Within GFN1-xTB (tight binding), In<sub>6</sub>P<sub>5</sub>As [C222] (-1.6% (001) biaxial strain) (remark: without LO-TO splitting) is found to have an ω<sub>max</sub>(Γ) of 351 cm^-1.
Within DFT-PBEsol, Ag<sub>3</sub>SCl [R3] is found to have a cell volume per atom of 20 A^3/atom.
Within DFT-PBEsol, TlAg<sub>2</sub>Li [I4/mmm] is found to have a density of states N(E) averaged over approximately E<sub>F</sub> ± 0.2 eV of 0.317 states/eV per atom.
FeMgSrH<sub>6</sub> [F-43m] was studied in DFT-PBEsol, where its crystallographic density D<sub>x</sub> equals 3.515 g cm⁻³, its average nearest-neighbor distance ⟨d<sub>NN</sub>⟩ equals 1.775 Å, its lattice constant a equals 6.900 Å and its average Sr-site bond length (12 nearest neighbors) equals 2.443 Å.